Simulation summary

formula	case	method	remark	log10(reaction probability per collision from the gas) at 300 °C, site blocking by the layer ignored
the reaction CH3OH* → CH2OH* + H* on Mo(110) precovered with 3.6 PF3 per nm²	1.12 nm² cell	harmonic transition-state theory on rev-vdW-DF2	this method missed its lab check on clean surfaces' barriers; any barrier to entering the layer is left out	-0.3